{"formula": "Bi2SbTe", "sg": "R-3m", "case": "(10-14) surface", "xc": "r2SCAN+rVV10", "specific surface energy [J/m²]": 0.39}
{"formula": "Mg4CuAg3Sb4(001)", "sg": "I-4c2, #120", "xc": "r2SCAN+rVV10", "specific surface energy [J/m²]": 0.70}